amorphous Si3N4 slab terminated by NH2 (4.3 nm⁻²) and NH (4.3 nm⁻²), surface N atom (bonded to 3 Si; 3.7 Å below the adsorbate-free surface's top heavy atom) beside intact adsorbed Zr(NMe2)4, adsorption density 0.86 nm⁻²
functional: r2SCAN on r2SCAN+rVV10 geometries
remark: one small patch, and a learned potential made the glass; the surface is metastable, as it has a lower form; partly dissociated, with a bond stretched by over 18%; a bond of the surface opens
ground-state Bader charge of N: -2.29 e
Bader charge of N with the core hole (hole charge included): -1.72 e